Calculated properties

formula, space group, system, method, result
PbSnO2, P4mm, "sheet, 1 layer", rev-vdW-DF2, directional harmonic mean hole mass ⟨1/m_h*⟩⁻¹ 5.880 m0
CuAlI4, No. 12, -, PBE+D3(BJ), directional harmonic mean hole mass ⟨1/m_h*⟩⁻¹ 0.951 m0; Voigt–Reuss–Hill shear modulus 10.74 GPa; E_VRH 27.37 GPa; Hill-averaged Poisson ratio 0.275